cadmium germanium arsenide (CdGeAs$_{2}$) (space group Amm2, #38) was studied in r2SCAN, where its E$_{form}$ equals -0.05 eV/atom. Experimentally, CdGeAs2 (I-42d) has a formation enthalpy of -64.8 kJ/mol.
lutetium aluminum carbide (LuAlC) (space group Cmcm, #63) was studied in r2SCAN, where its E$_{form}$ equals -0.61 eV/atom.
tantalum cobalt germanide (TaCo$_{4}$Ge$_{6}$) (space group I$\bar{4}$2m, #121) was studied in HSE06 (remark: doubtful: it includes the strain energy of another functional's geometry), where its E$_{form}$ equals 0.06 eV/atom.
Within HSE06, VSTe (space group P2/m, #10) (remark: doubtful: it includes the strain energy of another functional's geometry) is found to have an E$_{form}$ of -0.76 eV/atom.